First-principles data

Crystal	Symmetry	System	Theory	Remark	Result	measured
Ca3RhZn3	P-1, No. 2	Cu(Zn) (3-fold site), 1 of 12 replaced	DFT-PBEsol	-	electronic density of states near the Fermi level (within about 0.4 eV) 0.603 states/eV per atom	-
W5Mo3	P4/mmm	(110) surface, 11.1 Å film	WC	-	E_vac − E_F 4.40 eV	-
Rh2Ti2Y	I4/mmm, No. 139	-	DFT-HSE06	doubtful: it includes the strain energy of another functional's geometry	formation energy from the elements -0.81 eV per atom	-
Nb3WCN3	P3m1	B substituting for N (site 1 of 3), 1 in 12	DFT-r2SCAN	-	electronic density of states near the Fermi level (within about 0.4 eV) 0.235 states/eV per atom	-
Ag2CuIn4	C2/m, No. 12	-	DFT-r2SCAN	-	lattice constant a 12.48 angstrom; lattice constant b 4.360 angstrom; c-axis length 5.753 angstrom; theoretical density 8.295 g/cm3; nearest-neighbor distance averaged over all atoms 2.685 angstrom; conventional unit-cell parameter β 109.2 degrees	-
C2Ge2Si3Sn	Fmm2, No. 42	neutral Si(i), supercell of 32 atoms	DFT-HSE06	doubtful: the cells may differ in a second way, such as a distortion that only some of them made, so their differences needn't come from the stated change	electronic density of states near the Fermi level (within about 0.4 eV) 0.141 states/eV per atom	-
In3Mg4	P6_3/m, No. 176	Si(In), x_Si = 5.56%	DFT (LDA)	-	electronic density of states near the Fermi level (within about 0.4 eV) 0.417 states/eV per atom	-
ZnGePAs	Cc	(010) surface, 15.7 Å film	DFT-PBEsol	-	γ_surf 0.78 J m⁻²	-
Mg2Se4SnZn	I-42m, No. 121	-	PET-OMAD-S (machine-learned potential)	doubtful: the cell and its end members may not have kept one structure	mixing energy relative to Zn3SnSe4 and Mg3SnSe4 in the I-42m structure -6.167 meV atom⁻¹	-
OsO2Cl2	I4/mmm	-	PBEsol+SOC	-	electronic density of states near the Fermi level (within about 0.2 eV) 0.807 states/eV per atom; largest local spin magnetic moment μ_spin 0.024 Bohr magnetons	-
MnNi3	P6_3/mmc, No. 194	-	HISS	-	electronic density of states near the Fermi level (within about 0.2 eV) 0.330 states/eV per atom; degree of spin polarisation around E_F -43.64 %; largest local spin magnetic moment μ_spin 4.089 Bohr magnetons	MnNi3 (Pm-3m): ordered moment = 3.2 μB (for Mn, ordered alloy)
Al3Ni4Pd	P4/mmm, No. 123	-	PET-OMat-S (machine-learned potential)	-	average volume per atom 12.3 Å^3/atom	-